a-In-Zn-O (cation ratio In:Zn = 5:1), In atom (bonded to 6 O; 3.68 Å from the defect) at interstitial H (charge -1; as H on metal; nearest metals Zn at 1.7 Å, In at 2.0 Å, Zn at 2.5 Å, Zn at 3.2 Å and In at 3.3 Å) by HSE06 on r²SCAN geometries (remark: such values missed their lab check, which had only other elements; a learned potential made the glass; usually not the lowest form at this charge; the sign means little, as η is near 1) => quadrupole coupling C_Q of ¹¹⁵In 167 MHz
In-Ga-Zn oxide (amorphous, 3:1:1 metal atomic ratio), In atom (with a share of the trapped electrons; neighbours O at 2.17, 2.18, 2.30 and 2.35 Å; nearest metal In at 2.87 Å; 4.0 Å from the defect) at interstitial H (charge -1; as a hydroxyl; nearest metals Ga at 2.4 Å, Ga at 2.4 Å, In at 3.0 Å, In at 3.0 Å and Zn at 3.3 Å) by HSE06 on r²SCAN geometries (remark: such values missed their lab check, which had only other elements; a learned potential made the glass; metals trap two of the electrons, and in HSE06 such forms are almost never as stable as charge +1; includes a lasting rearrangement of the glass) => quadrupole coupling C_Q of ¹¹⁵In -376 MHz, field-gradient asymmetry η 0.29